aluminum on the indium site near the interface of a-Al2O3 on a-In3GaZn2O8, interface 1, depth 0.1 Å into a-Al2O3, 5 oxygen neighbors by DFT-HSE06 (remark: one site in one model; shallow levels aren't counted) → stable charge with the Fermi level at the VBM of amorphous In3GaZn2O8 2 e, stable charge with the Fermi level at the CBM of amorphous In3GaZn2O8 0.00 e
Zn on Hf's site near the interface of amorphous HfO2 on amorphous In3GaZn2O8, 0.9 Å into the amorphous HfO2 from interface 2, at a site bonded to 8 O by DFT-HSE06 (remark: one site in one model; shallow levels aren't counted; includes a wider rearrangement of the stack) → stable charge with the Fermi level at the VBM of amorphous In3GaZn2O8 2 e, stable charge with the Fermi level at the CBM of amorphous In3GaZn2O8 -2 e